| Compound | Symmetry | Theory | Result |
|---|---|---|---|
| LaMnRuO6 | #129 | r²SCAN | formation energy from the elements -2.10 eV/atom |
| LiCuO2 | Fd-3m | r2SCAN+rVV10 | energetic preference for ferromagnetism over the lowest-lying alternative ordering 19 meV per magnetic atom |
| NiTcO3 | P-31c | r2SCAN+U | magnetic moment 0.00 μB/atom |
| LaV2Si2C | #123 | r²SCAN | shear modulus μ 109 GPa; Young's modulus E 260 GPa |
| Ba2ThZrO6 | #225 | HSE06 | magnetic moment 0.00 μB/atom |
| MgCuP | #194 | r²SCAN | average volume per atom 15.5 Å³/atom |
| As2TeS2 | Cm | r2SCAN+rVV10 | formation energy from the elements -0.05 eV/atom |
| MgScSe2 | #164 | r²SCAN | bulk modulus 75 GPa |